With r2SCAN meta-GGA, we obtain for an O atom (bonded to 2 In and 1 Ga; 3.69 Å from the defect) at interstitial H (charge -1; as a hydroxyl; nearest metals Zn at 2.4 Å, Ga at 2.4 Å, Ga at 2.8 Å, Ga at 3.4 Å and Ga at 3.6 Å) in a-InGaZnO$_4$ (cooling rate 270 K/ps) (remark: not checked against measurements; a learned potential made the glass; metals trap two of the electrons, and in HSE06 such forms are almost never as stable as charge +1; includes a lasting rearrangement of the glass; without the cell's charged background, about 0.2 eV higher per unit of positive charge; with the core hole its sign may differ) an initial-state O 1s binding-energy shift (relative to its element's mean in the defect-free film) of -0.48 eV and an initial-state O 1s binding-energy shift (relative to the same atom without the defect) of -0.07 eV.